Computed values

| Formula | System | Theory | Remark | 0 K thermochemical threshold energy [eV] |
|---|---|---|---|---|
| the gas-phase dissociative ionization e⁻ + nacnac → CH3NC(CH3)CHC(CH3)NCH2 + H⁺ + 2 e⁻ | parent molecule: the neutral radical of the N,N'-dimethyl-2,4-pentanediiminato ligand | B2GP-PLYP-D3(BJ)//ωB97X-D3(BJ) | not checked against measurements; spin-contaminated | 15.45 |
| gas-phase dissociative electron attachment e⁻ + c-C4H2F4 → C4H2F3⁻ (SMILES F[C]1C=CC1(F)F) + F | parent molecule: 3,3,4,4-tetrafluorocyclobutene | CCSD(T)//ωB97X-D3(BJ) | not checked against measurements | 3.73 |
| dissociative attachment of a free electron to SnCl2(OH)2 (gas phase, products SnCl(OH)2⁻ and Cl) | - | CCSD(T)//ωB97X-D3(BJ) | not checked against measurements | 0.21 |
| the gas-phase dissociative electron attachment e⁻ + IrCp(C2Me2)(CO) → Ir(C2Me2)(CO) + Cp⁻ | C2Me2: 2-butyne | ωB97M-V//ωB97X-D3(BJ) | not checked against measurements | 2.02 |